LuH6P3O6 (C2/m) by hybrid DFT (HSE06) -> calculated E_g^dir 6.91 eV